1. BeZnSiGeAs$_4$ (I$\bar{4}$): DFT-PBEsol (remark: doubtful) average high-frequency dielectric constant 13.19, zero-frequency electronic refractive index (directional average) 3.632
2. Ge4N4SO (Cm): AK13 average high-frequency dielectric constant 4.142, zero-frequency electronic refractive index (directional average) 2.035
3. TlCdSbBr6 (P312): HLE16 average high-frequency dielectric constant 3.368, zero-frequency electronic refractive index (directional average) 1.835
4. MgBe2Se3 (Cc): DFT-PBEsol average high-frequency dielectric constant 5.753, zero-frequency electronic refractive index (directional average) 2.399
5. Mg$_5$ZnGe$_3$O$_{12}$ (P1): r2SCAN+D3(BJ)-ATM average high-frequency dielectric constant 2.748, zero-frequency electronic refractive index (directional average) 1.658
6. Ag$_2$AlGaSSe$_3$ (P1): DFT-PBEsol (remark: doubtful) average high-frequency dielectric constant 8.068, zero-frequency electronic refractive index (directional average) 2.840
7. Cs$_2$Rb$_2$AgAuP$_2$ (C2): DFT-PBEsol (remark: doubtful) average high-frequency dielectric constant 7.058, zero-frequency electronic refractive index (directional average) 2.657
8. Sc$_2$AlInN$_4$ (Pm): DFT-PBEsol average high-frequency dielectric constant 6.278, zero-frequency electronic refractive index (directional average) 2.506
9. Ca3SiN3 (R-3): DFT-PBEsol (remark: doubtful) average high-frequency dielectric constant 7.962, zero-frequency electronic refractive index (directional average) 2.822
10. CaTlInPbBr$_6$ (R3): DFT-PBEsol average high-frequency dielectric constant 4.362, zero-frequency electronic refractive index (directional average) 2.089
11. Na$_4$InRh$_3$Se$_8$ (R$\bar{3}$m): DFT-PBEsol (remark: doubtful) average high-frequency dielectric constant 12.32, zero-frequency electronic refractive index (directional average) 3.510
12. Li4Hf3TiRh4Pb4 (P-43m): EV93 (remark: doubtful) average high-frequency dielectric constant 20.00, zero-frequency electronic refractive index (directional average) 4.473